First-principles data

crystal	system	functional	remark	shortest bond length Al-Ni [Å]	longest bond length Al-Ni [Å]	shortest bond length Al-Al [Å]	longest bond length Al-Al [Å]	bond length Al-I (to the adsorbate) [Å]
bare NiAl(110)	surface Al atom (bonded to 6 Ni and 4 Al, and to I of the adsorbate; 0.1 Å below the adsorbate-free surface's top heavy atom) beside reacted HI (split into I (on Al and Ni) and H (on Ni)), coverage 1.08 per nm²	r2SCAN+rVV10	other products may be lower	2.44	2.50	2.87	2.89	2.89